DFT results

CaCu5 intermetallic in P6/mmm
functional: PBEsol
mean atomic volume: 15 A^3/atom

In2SeS, sheet, -1.2% biaxial strain in its plane
functional: PBE
calculated VBM–CBM gap: 1.8 eV